First-principles data

Calculations on Ru at the bcc Mo Σ19 (116)[11̄0] symmetric tilt boundary (replacing Mo at the most open boundary site, coverage of one solute atom per 0.61 nm²) with DFT-r2SCAN (remark: this method missed its lab check) yield a segregation energy from a substitutional site in bulk Mo (negative if bound) of -0.43 eV.
Calculations on F at the Mo(001)/TiN(001) coincidence interface (substituting on the most open Mo site, one solute atom per 0.79 nm², matched at 8:9 surface cells, rotated by 45°, TiN strained by -0.7% and -0.7%) with DFT-r2SCAN (remark: not checked against measurements; an idealized interface, with no sites tried inside the TiN) yield a segregation energy from a substitutional site in bulk Mo (negative if bound) of -1.73 eV.
Calculations on Cu at the coincidence interface of Mo(110) with β-Si3N4(0001) (one solute atom per 1.05 nm², matched at 15:2 surface cells, rotated by 19.5°, Si3N4 strained by 3.6% and 1.5%) with DFT-PBEsol (remark: not checked against measurements; an idealized interface, with no sites tried inside the Si3N4) yield a segregation energy from a substitutional site in bulk Mo (negative if bound) (most stable site) of -1.21 eV.
Calculations on interfacial Mn in the Mo(110)/Ta-TaN(0001) coincidence interface (Ta-terminated TaN, WC structure type) (areal solute density 1/1.05 nm⁻², commensurate 15:14 surface cells, θ = 0.4°, ε(TaN) = 1.4%, -0.7%) with RPBE (remark: not checked against measurements; an idealized interface, with no sites tried inside the TaN) yield a segregation energy from a substitutional site in bulk Mo (negative if bound) (most stable site) of -0.13 eV.
Calculations on rhenium at the coincidence boundary joining the (110) planes of molybdenum and body-centred cubic tantalum (areal solute density 1/0.63 nm⁻², commensurate 9:8 surface cells, θ = 19.5°, ε(Ta) = 1.1%, 1.1%) with DFT-PBEsol (remark: not checked against measurements; an idealized interface, with no sites tried inside the Ta; an atom of the conductor has entered the other material) yield a segregation energy from a substitutional site in bulk Mo (negative if bound) (most stable site) of -0.47 eV.